{"compound": "sapphire (Al2O3)", "system": "N–Cu complex (N(O)–Cu(i)), charge +3, spin 3/2, about C1 symmetry, nucleus: O with 4 Al at 1.85 to 1.98 Å, 2.58 Å from the atom with the most spin", "method": "HSE", "net p spin on the atom (in its PAW sphere) [electrons]": 0.051}
{"compound": "wurtzite AlN", "system": "O–Zr complex (O(N)–Zr(Al)), charge 0, spin 1, about Cs symmetry, nucleus: N with 4 Al at 1.91 to 1.93 Å and 1 Zr at 2.69 Å, 2.69 Å from the atom with the most spin", "method": "HSE", "remark": "the ground state is unsure", "net p spin on the atom (in its PAW sphere) [electrons]": 0.024}